Ru$_3$PdAl$_4$ (Pmmm), neutral Va$_{Al}$ (next to 6 Al, 2 Pd and 6 Ru), 32-atom supercell, referenced to the pure elements by PBEsol → ΔE$_f$ 4.32 eV
Ba2YHfO6 (Fm-3m), neutral Ba vacancy, 40-atom cell, from the pure elements by PBEsol → ΔE$_f$ 8.53 eV
Ge$_9$Si$_5$ (Cm), neutral Va$_{Si}$ (site 4 of 5), silicon-rich, 42 atoms/cell by HSE06 (remark: doubtful: it includes the strain energy of another functional's geometry) → ΔE$_f$ 3.86 eV
YPt3Ni2 (P6/mmm), neutral Ni vacancy, 36-atom cell, from the pure elements by PET-OMat-S (machine-learned potential) → ΔE$_f$ 0.77 eV
RbMgBiCl$_6$ (P312), neutral Cl$_{i}$, 27-atom supercell, referenced to the pure elements by PET-OMat-S (machine-learned potential) → ΔE$_f$ 0.57 eV
1T-PtSe2 (P-3m1), neutral Pt interstitial, 27-atom cell, Se-rich by SevenNet-l3i5 (machine-learned potential) (remark: doubtful: it includes the strain energy of another functional's geometry) → ΔE$_f$ 2.43 eV
BaSrPdAl (R3m), neutral Ba$_{Sr}$, 28-atom supercell, referenced to the pure elements by r²SCAN+SOC (remark: doubtful: it includes the strain energy of another functional's geometry) → ΔE$_f$ 0.06 eV
Hf3Pt2NiAl3 (P31m), neutral Pt vacancy, 27-atom cell, from the pure elements by r2SCAN → ΔE$_f$ 3.74 eV